DFT results

At the B2GP-PLYP-D3(BJ)//ωB97X-D3(BJ) level, the electron-impact fragmentation of WOS$_{2}$ gas into the cation WS$_{2}$⁺ and the atomic anion O⁻ (remark: not checked against measurements; spin-contaminated) shows a thermodynamic threshold energy at 0 K of 13.42 eV.
At the ωB97M-V//ωB97X-D3(BJ) level, the gas-phase dissociative electron attachment e⁻ + CF2=CFCH=CH2 → CH2CHCCF2⁻ + F (parent molecule: 1,1,2-trifluoro-1,3-butadiene) (remark: not checked against measurements) shows a thermodynamic threshold energy at 0 K of 3.09 eV.
At the PBE0-D3(BJ)//ωB97X-D3(BJ) level, the gas-phase dissociative electron attachment e⁻ + AcOEt → OEt + CH3CO⁻ (parent molecule: ethyl acetate) (remark: not checked against measurements; a structure keeps a stray imaginary mode) shows a thermodynamic threshold energy at 0 K of 3.81 eV.
At the B2GP-PLYP-D3(BJ)//ωB97X-D3(BJ) level, the electron-impact fragmentation of ReO$_{2}$F$_{3}$ gas into the cation ReOF$_{3}$⁺ and the atomic anion O⁻ (remark: not checked against measurements) shows a thermodynamic threshold energy at 0 K of 14.20 eV.
At the B2GP-PLYP-D3(BJ)//ωB97X-D3(BJ) level, the gas-phase dissociative ionization e⁻ + B(iPr)Cl2 → BCl2 + iPr⁺ + 2 e⁻ (remark: not checked against measurements) shows a thermodynamic threshold energy at 0 K of 11.49 eV.
At the B2GP-PLYP-D3(BJ)//ωB97X-D3(BJ) level, the gas-phase dissociative ionization e⁻ + CH3Cl → CH2Cl⁺ + H + 2 e⁻ (remark: this method's mean absolute error is over its lab check's limit) shows a thermodynamic threshold energy at 0 K of 12.83 eV.
According to B2GP-PLYP-D3(BJ)//ωB97X-D3(BJ), the gas-phase dissociative ionization e⁻ + InHFCl → InHCl + F⁺ + 2 e⁻ (remark: not checked against measurements) has a thermodynamic threshold energy at 0 K of 22.11 eV.
At the B2GP-PLYP-D3(BJ)//ωB97X-D3(BJ) level, the electron-induced ion-pair dissociation of gaseous W(CO)$_{5}$(PH$_{3}$) into CO⁺ and W(CO)$_{4}$(PH$_{3}$)⁻ (remark: not checked against measurements) shows a thermodynamic threshold energy at 0 K of 14.37 eV.
At the B2GP-PLYP-D3(BJ)//ωB97X-D3(BJ) level, the gas-phase dissociative ionization e⁻ + TiMe2 → TiMe + CH3⁺ + 2 e⁻ (remark: not checked against measurements) shows a thermodynamic threshold energy at 0 K of 12.43 eV.
According to PBE0-D3(BJ)//ωB97X-D3(BJ), the gas-phase DI process e⁻ + CF$_{3}$CHO → 2e⁻ + CF$_{3}$⁺ + HCO (parent molecule: trifluoroacetaldehyde) has a thermodynamic threshold energy at 0 K of 12.46 eV.
According to CCSD(T)//ωB97X-D3(BJ), the gas-phase dissociative electron attachment e⁻ + SnH2F → SnHF⁻ + H (remark: not checked against measurements) has a thermodynamic threshold energy at 0 K of 0.36 eV.
According to CCSD(T)//ωB97X-D3(BJ), the gas-phase dissociative electron attachment e⁻ + SnH3(NHMe) → SnH2(NHMe) + H⁻ (remark: not checked against measurements) has a thermodynamic threshold energy at 0 K of 2.35 eV.
According to ωB97M-V//ωB97X-D3(BJ), the gas-phase dissociative electron attachment e⁻ + Se(OEt)2 → Se(OEt) + OEt⁻ (remark: not checked against measurements) has a thermodynamic threshold energy at 0 K of 0.79 eV.
At the r2SCAN-D4//ωB97X-D3(BJ) level, the reaction HfF$_{4}$(OH$_{2}$)(g) + e⁻ → HfF$_{3}$(OH$_{2}$)(g) + F⁻(g) (remark: not checked against measurements) shows a thermodynamic threshold energy at 0 K of 3.66 eV.
According to r2SCAN-D4//ωB97X-D3(BJ), the gas-phase ion-pair dissociation e⁻ + WH$_{2}$Cl → WH$_{2}$⁺ (rearranged) + Cl⁻ + e⁻ (remark: not checked against measurements) has a thermodynamic threshold energy at 0 K of 9.36 eV.
According to ωB97M-V//ωB97X-D3(BJ), the gas-phase dissociative ionization e⁻ + MoOClBr → MoOCl⁺ + Br + 2 e⁻ (remark: not checked against measurements) has a thermodynamic threshold energy at 0 K of 11.97 eV.
According to r2SCAN-D4//ωB97X-D3(BJ), the gas-phase dissociative electron attachment e⁻ + Ir(hfac)(CO) → Ir(CO) + hfac⁻ (hfac: hexafluoroacetylacetonato) (remark: not checked against measurements) has a thermodynamic threshold energy at 0 K of -0.12 eV.
At the r2SCAN-D4//ωB97X-D3(BJ) level, the gas-phase dissociative ionization e⁻ + AlMe(Me-amd) → AlMe + Me-amd⁺ (rearranged) + 2 e⁻ (Me-amd: N,N'-dimethylacetamidinato) (remark: not checked against measurements) shows a thermodynamic threshold energy at 0 K of 11.79 eV.
At the ωB97M-V//ωB97X-D3(BJ) level, the gas-phase dissociative electron attachment e⁻ + GeCl3(OEt) → GeCl3 + OEt⁻ (remark: not checked against measurements) shows a thermodynamic threshold energy at 0 K of 2.03 eV.
At the PBE0-D3(BJ)//ωB97X-D3(BJ) level, the gas-phase dissociative electron attachment e⁻ + IrMeF3 → IrF3 + CH3⁻ (remark: not checked against measurements; a ground state's spin is unsure) shows a thermodynamic threshold energy at 0 K of 2.27 eV.
According to ωB97M-V//ωB97X-D3(BJ), the gas-phase ion-pair formation e⁻ + LaBr2(NH2) → LaBr(NH2)⁺ + Br⁻ + e⁻ (remark: not checked against measurements) has a thermodynamic threshold energy at 0 K of 6.85 eV.
At the PBE0-D3(BJ)//ωB97X-D3(BJ) level, B⁻ formation from gaseous B(SiH$_{3}$) by electron attachment with loss of neutral SiH$_{3}$ (remark: not checked against measurements; a structure keeps a stray imaginary mode) shows a thermodynamic threshold energy at 0 K of 2.00 eV.
According to ωB97M-V//ωB97X-D3(BJ), the gas-phase dissociative ionization e⁻ + PH2(NEtMe) → PH2⁺ + NEtMe + 2 e⁻ (remark: not checked against measurements) has a thermodynamic threshold energy at 0 K of 12.48 eV.
At the r2SCAN-D4//ωB97X-D3(BJ) level, the gas-phase ion-pair formation e⁻ + SiH2MeCl → SiH2Me⁺ + Cl⁻ + e⁻ (remark: not checked against measurements) shows a thermodynamic threshold energy at 0 K of 8.63 eV.
At the ωB97M-V//ωB97X-D3(BJ) level, electron ionization of gaseous GaF(NH$_{2}$) with neutral loss of GaF to leave NH$_{2}$⁺ and 2 free electrons (remark: not checked against measurements) shows a thermodynamic threshold energy at 0 K of 12.23 eV.
At the ωB97M-V//ωB97X-D3(BJ) level, the gas-phase dissociative electron attachment e⁻ + SiPhF3 → SiF3 + Ph⁻ (remark: not checked against measurements) shows a thermodynamic threshold energy at 0 K of 3.65 eV.
At the B2GP-PLYP-D3(BJ)//ωB97X-D3(BJ) level, the gas-phase dissociative ionization e⁻ + Hf(MeCp)2Me(OMe) → Hf(MeCp)2(OMe)⁺ + CH3 + 2 e⁻ (remark: not checked against measurements) shows a thermodynamic threshold energy at 0 K of 8.03 eV.
At the ωB97M-V//ωB97X-D3(BJ) level, the gas-phase ion-pair formation e⁻ + GeMe(OMe) → GeMe⁺ + OCH3⁻ + e⁻ (remark: not checked against measurements) shows a thermodynamic threshold energy at 0 K of 9.25 eV.
At the CCSD(T)//ωB97X-D3(BJ) level, the reaction HCOOH(g) + e⁻ → HOCO(g) + H⁻(g) (parent molecule: formic acid) (remark: not checked against measurements) shows a thermodynamic threshold energy at 0 K of 3.53 eV.
At the CCSD(T)//ωB97X-D3(BJ) level, the gas-phase dissociative electron attachment e⁻ + MgEt2 → MgEt + C2H5⁻ (remark: not checked against measurements) shows a thermodynamic threshold energy at 0 K of 2.62 eV.
At the CCSD(T)//ωB97X-D3(BJ) level, the gas-phase dissociative electron attachment e⁻ + SiHMeCl → SiHCl⁻ + CH3 (remark: not checked against measurements) shows a thermodynamic threshold energy at 0 K of 1.28 eV.
According to CCSD(T)//ωB97X-D3(BJ), the gas-phase ion-pair formation e⁻ + SiH2(NEt2) → SiH(NEt2)⁺ + H⁻ + e⁻ (remark: not checked against measurements) has a thermodynamic threshold energy at 0 K of 9.24 eV.